Simulation summary

Task: estimate the LAK result for Ba3HfNb2O9 (space group P4/mmm, No. 123).
Answer: electronic density of states near the Fermi level (within about 0.4 eV) 0.180 states/eV per atom

Q: What does rev-vdW-DF2 give for Nb2SSe2Te (space group P3m1) (P3m1 order with 19% unlike pairs)?
A: The electronic density of states near the Fermi level (within about 0.4 eV) is 0.803 states/eV per atom and the total energy minus that of the P3m1 configuration in which 8% of pairs are unlike is 0.615 meV atom⁻¹.

Q: What does GGA-PBE give for Nb5N6 (space group P63/mcm) (-2.4% biaxial strain in the (10-10) plane)?
A: The electronic density of states near the Fermi level (within about 0.4 eV) is 0.281 states/eV per atom and the ⟨σ∥⟩ (tension positive) is -13.73 GPa.

Q: What does TPSS give for ZrTiV4Si12 (space group P2, No. 3)?
A: The electronic density of states near the Fermi level (within about 0.4 eV) is 0.357 states/eV per atom.

Task: estimate the LDA (VWN) result for Ag5CuSn6 (space group P-3m1, No. 164) ((0001)-plane biaxial strain: -0.5%).
Answer: electronic density of states near the Fermi level (within about 0.4 eV) 0.335 states/eV per atom

Q: What does GGA-PBEsol give for Zr5TiN6 (space group Pmmm) (-1% biaxial strain in the (001) plane)?
A: The electronic density of states near the Fermi level (within about 0.4 eV) is 0.340 states/eV per atom, the E_strain is 3.953 meV atom⁻¹ and the ⟨σ∥⟩ (tension positive) is -5.577 GPa.

Q: What does r²SCAN give for ZnSb2P2I2 (space group R3m, No. 160)?
A: The electronic density of states near the Fermi level (within about 0.4 eV) is 0.390 states/eV per atom.

Task: estimate the GGA-PBEsol result for Zr3Mn8Si (space group P3m1, No. 156) (spin-paired calculation).
Answer: electronic density of states near the Fermi level (within about 0.4 eV) 1.224 states/eV per atom and total energy relative to the ferromagnetically initialized calculation 0.39 meV per Mn atom

Task: estimate the GGA-PBE result for Hf5Zr2N7 (space group C2/m) (at 3 GPa).
Answer: electronic density of states near the Fermi level (within about 0.4 eV) 0.304 states/eV per atom

Q: What does LDA give for CdSn5Se6 (space group Cmm2) (+1% uniaxial strain along [010], other dimensions held)?
A: The electronic density of states near the Fermi level (within about 0.4 eV) is 0.184 states/eV per atom.

Task: estimate the GGA-PBE result for YOs4Sb12 (space group Im-3) (remark: doubtful).
Answer: electronic density of states near the Fermi level (within about 0.4 eV) 0.338 states/eV per atom

Q: What does GGA-PBE give for Hf3NbFe8 (space group P3m1, No. 156) (uniaxial strain ∥ [0001]: -1.6%)?
A: The electronic density of states near the Fermi level (within about 0.4 eV) is 1.030 states/eV per atom, the spin polarization P close to the Fermi level is -9.51 %, the maximum local spin moment is 1.747 μ_B, the E_strain is 2.682 meV atom⁻¹ and the applied uniaxial stress (σ > 0 for tension) is -3.872 GPa.